Calculated properties

Cu5 Pd7(1 0 0) surface (space group C2/m, #12), 10.8 Å film / HSE12s / work function: 4.80 eV
Ru2Ni2Cu3 (space group R3m) / HSE06 hybrid DFT (remark: doubtful: it includes the strain energy of another functional's geometry) / energy of formation: 0.24 eV per atom
Al3 Co1 Ir1 Ni1(0 1 0) surface (space group Amm2, #38), 4.1 Å film / HSE06 hybrid DFT (remark: doubtful: it includes the strain energy of another functional's geometry) / surface energy: 1.96 J/m²
Sr3CaZr4O12 (space group Pm) / HSE06 hybrid DFT / theoretical band gap: 5.39 eV
NdO2 (space group C2/m), (010) surface, 8.0 Å film / r2SCAN meta-GGA / net moment: 1.00 μB per atom
Al1 In1 Se3, free-standing 2D crystal / r2SCAN meta-GGA / theoretical widest gap near the Fermi level: 1.543 eV / theoretical gap between filled and empty levels: 1.543 eV
Cd2 Hg1 O3(11-20) surface (space group R-3m, #166), 3.4 Å film / r2SCAN meta-GGA / surface energy: 0.60 J/m²
ordered Ga0.875Al0.125P (space group Pm, #6), neutral interstitial hydrogen atom (H_i), 32-atom cell / r2SCAN meta-GGA / net spin moment of the cell: 1 μB / largest spin moment on one atom: 0.077 μB
Ru1 Si2 Ti1 V1 (space group Pmc2_1, #26) / r2SCAN meta-GGA / energy of formation: -0.65 eV per atom
Ga3 Sr2 Zn6(10-10) surface (space group P-62m, #189), 20.0 Å film / BEEF-vdW / density of states within about 0.2 eV of the Fermi level: 0.422 states/eV per atom
CdHgZn2S4 (space group I-4) / DFT-LDA / volume: 21.1 Å³ per atom
Na2 O2 Sr1(11-20) surface (space group P-3m1, #164), 7.5 Å film / DFT-LDA / ionization potential: 3.49 eV
C1 Nb2 (space group P-3m1, #164), aluminum atom occupying a niobium lattice site (Al_Nb), 1 in 18 / DFT-LDA (remark: doubtful: it includes the strain energy of another functional's geometry) / substitution energy: 1.13 eV
Cl6 Pt1 Tl2(1 1 1) surface (space group Fm-3m, #225), 16.8 Å film / HSE12s / ionization potential: 7.79 eV
TiBi (space group P4/nmm), sheet, 1 layer / rev-vdW-DF2 / cleavage energy: 0.39 J/m²
PtSSe (space group Cm), sheet, 1 layer / r2SCAN+D3(BJ) / cleavage energy: 0.46 J/m²
As1 La1 Zr1(0 0 1) surface (space group P4/nmm, #129), 8.2 Å film / LDA (VWN) / theoretical band gap: 0.00 eV
Au1 La1 O1 (space group P4/nmm, #129), nickel atom occupying a gold lattice site (Ni_Au), 1 in 16 / SOGGA / theoretical gap between filled and empty levels: 0.000 eV
Bi8 Se3 (space group C2/m, #12), phosphorus atom occupying a selenium lattice site (P_Se) (6-fold site), 1 in 9 / HSE06+D3(BJ) (remark: doubtful: it includes the strain energy of another functional's geometry) / substitution energy: 0.98 eV
Ag3 Bi8 Cd1 S15 (space group Cm, #8), far pair / DFT (PBEsol) (remark: doubtful: the reference from which the result counts may be unsound) / interaction energy of the pair (negative for attraction): 0.185 eV
Mo1 O5 Sr2 (space group C2/m, #12), yttrium atom occupying a strontium lattice site (Y_Sr) (6-fold site), 1 in 8 / r2SCAN meta-GGA / net spin moment of the cell: 1 μB / largest spin moment on one atom: 0.413 μB
O4 Ta1 V1(0 1 0) surface (space group P2_1/c, #14), 9.4 Å film / DFT (PBEsol) / net moment: 0.33 μB per atom
FrCsMn2Br6 (space group P-6m2) / DFT (PBEsol) (remark: not the ground state) / net moment: 1.00 μB per atom
Ba1 O3 Pb1 (space group Imma, #74), nitrogen atom occupying an oxygen lattice site (N_O) (5-fold site), 1 in 18 / r2SCAN meta-GGA / lattice constant a: 6.076 Å / lattice constant b: 8.565 Å / lattice constant c: 6.129 Å / mean distance from the doped site to its 2 nearest neighbours: 2.222 Å / change in volume per atom: 1.021 %
Cd1 Li1 P1 Se4 (space group I-4, #82) / MACE-MPA-0 (machine-learned potential) / volume: 28.4 Å³ per atom
ordered CdS0.875Se0.125 (space group Pmm2, #25) / r2SCAN meta-GGA / lattice constant a: 4.180 Å / lattice constant b: 8.362 Å / lattice constant c: 11.81 Å
Mg3 Se1 Te2(0 1 0) surface (space group Cc, #9), 20.0 Å film / r2SCAN meta-GGA / surface energy: 0.44 J/m²
Ag3 In1 Mg4 (space group P4/mmm, #123), gallium atom occupying an indium lattice site (Ga_In), 1 in 4 / OFR2 (remark: doubtful: it includes the strain energy of another functional's geometry) / substitution energy: -0.05 eV
Mn1 Sb2(0 0 1) surface (space group Pa-3, #205), 9.7 Å film / DFT (PBEsol) / net moment: 0.80 μB per atom
Bi1 Te2 (space group C2/m, #12), free-standing 2D crystal, 3 layers / r2SCAN+rVV10 (remark: doubtful) / mean electron mass: 0.42 electron masses
Cd4 S3 Te3 Zn2 (space group P3m1, #156), mercury atom occupying a cadmium lattice site (Hg_Cd) (site 2 of 4), 1 in 12 / HSE12 / theoretical widest gap near the Fermi level: 1.169 eV / theoretical gap between filled and empty levels: 1.169 eV
Nb2Pd (space group I4/mcm), (101) surface, 6.0 Å film / AM05 (remark: doubtful: it includes the strain energy of another functional's geometry) / surface energy: 2.36 J/m²